DFT results

Crystal, Space group, Theory, Arithmetic mean of the Voigt and Reuss shear moduli [GPa], VRH Young's modulus [GPa], Maximum zone-centre vibrational frequency of the computational cell [1/cm], "E_mix (ref. Sb2SeTe2 and Sb2STe2, both P21/m) [meV/atom]", Poisson's ratio (Hill), Longitudinal wave speed cL in a polycrystal [km/s]
Sb4SeSTe4, Pm, PET-MAD-S 1.6 (machine-learned potential), 11.87, 29.62, 240.6, 1.039, 0.247, 2.490